tetragonal Fe2CoNiN in P4/mmm by DFT (r2SCAN) → Fe magnetic moment 2.59 μ_B, Co magnetic moment 2.07 μ_B, Ni magnetic moment 0.36 μ_B, N magnetic moment 0.06 μ_B
hexagonal Ni6PtGa in P-6m2 by DFT (r2SCAN) → Pt magnetic moment 0.34 μ_B
orthorhombic Sc4InSbO in Cmcm by DFT (r2SCAN) → In magnetic moment -0.04 μ_B, Sb magnetic moment -0.03 μ_B
Na2Mn2CrO6 in C2 by r2SCAN+U → Cr magnetic moment 2.40 μ_B